{"formula": "amorphous SiO2 of low density", "case": "one N2 molecule, at one cell's bottleneck, centred 2.66 Å from the nearest atom of the undisturbed glass, closest contact N to O 2.74 Å", "xc": "r2SCAN on r2SCAN+rVV10 geometries", "remark": "not checked against measurements; the glass is a bond-switching model; what the saddle joins is unconfirmed; the barrier is only a lower bound for its path; one of the path's saddles is unconfirmed, so the barrier may be too low", "barrier to permeation (highest point of the easiest path through the glass, relative to the free gas) [eV]": 0.14, "barrier to diffusion (highest point of the easiest path through the glass, relative to the lowest site) [eV]": 0.22}
{"formula": "amorphous InGaZnO4 with 6.9 OH per nm²", "case": "surface Ga atom (bonded to 5 O; 4.4 Å below the adsorbate-free surface's top heavy atom) beside the adsorbed product of the step O-AlMeCl* + H2O → O-AlCl(OH)* + CH4 (earlier: AlMe2Cl monomer binds at O-H and loses Me as CH4), coverage 0.86 per nm²", "xc": "PBEsol ΔSCF on r2SCAN+rVV10 geometries", "remark": "its lab check passed, but had no case like this; one small patch, and a learned potential made the glass; the surface is metastable, as it has a lower form; the product may have lower forms", "core-level Ga 2p3/2 binding-energy shift (relative to the substrate's own line) [eV]": 0.26}